MACE-MPA-0+D3(BJ) (machine-learned potential) run on InGaSSe in P-6m2 finished: bulk modulus K = 28 GPa